Computed values

compound & space group & system & method & remark & result \\
\hline
monoclinic HfO2 & P21/c & Lu on Hf's site next to Ti on Hf's site, charge +1, spin 1, about C1 symmetry, nucleus: Ti with 7 O at 1.82 to 2.22 Å, part of the defect, 2.08 Å from the atom with the most spin & r²SCAN on HSE06 geometries & transition-metal guests' couplings missed their lab check; much of the isotropic part may be the PAW potential's error; the orbital term is left out, and may be large; in a test radical the isotropic part was over 25% off the all-electron value & isotropic hyperfine parameter a for ⁴⁷Ti 2.71 MHz \\
tetragonal strontium titanate & - & Al–vacancy defect pair (Al$_{Ti}$–Va$_{O}$), charge +2, spin 1/2, on the O site with 4 Sr and 2 Ti at a mean 2.49 Å, about C1 symmetry, nucleus: Ti with 6 O at 1.83 to 2.28 Å, 2.28 Å from the atom with the most spin, mean of 2 alike & DD-PBE0 on HSE06 geometries & some of the distortion may be the host's own & isotropic hyperfine parameter a for ⁴⁷Ti 0.75 MHz; A$_{dip}$(⁴⁷Ti) (A∥ = A$_{iso}$ + 2A_dip) -0.29 MHz; C$_Q$(⁴⁷Ti) 30.2 MHz; local spin population from Voronoi analysis -0.005 electrons \\
rutile (titanium dioxide) & - & Ti-site Tc (Tc$_{Ti}$), charge -2, spin 3/2, about Cs symmetry, nucleus: Ti with 6 O at 1.87 to 2.02 Å, 3.56 Å from the atom with the most spin & DD-PBE0 on HSE06 geometries & hardly checked against measurements for such a metal; this charge is never the stable one; much of the isotropic part may be the PAW potential's error; the orbital term is left out, and may be large & isotropic hyperfine parameter a for ⁴⁷Ti 1.06 MHz \\
wurtzite AlN & P63mc & S on N's site next to Ti on Al's site, charge 0, spin 1, about C3v symmetry, nucleus: Ti with 4 N at 2.04 to 2.42 Å and 1 S at 2.35 Å, part of the defect and with the most spin & HSE06 hybrid DFT & transition-metal guests' couplings missed their lab check; much of the isotropic part may be the PAW potential's error; the orbital term is left out, and may be large & isotropic hyperfine parameter a for ⁴⁷Ti 30.3 MHz \\
monoclinic zirconia & P2$_1$/c, no. 14 & Zr-site Ti (Ti$_{Zr}$), charge -1, spin 1/2, about C1 symmetry, nucleus: Ti with 7 O at 2.03 to 2.34 Å, part of the defect and with the most spin & DD-PBE0 on HSE06 geometries & transition-metal guests' couplings missed their lab check; much of the isotropic part may be the PAW potential's error; the orbital term is left out, and may be large & isotropic hyperfine parameter a for ⁴⁷Ti 41.9 MHz \\
magnesium oxide (MgO) & - & F–Ti defect pair (F$_{O}$–Ti$_{Mg}$), charge 0, spin 3/2, about Cs symmetry, nucleus: Ti with 5 O at 2.22 to 2.23 Å and 1 F at 2.28 Å, part of the defect and with the most spin & PBEsol on HSE06 geometries & transition-metal guests' couplings missed their lab check; much of the isotropic part may be the PAW potential's error; the orbital term is left out, and may be large & isotropic hyperfine parameter a for ⁴⁷Ti 10.2 MHz \\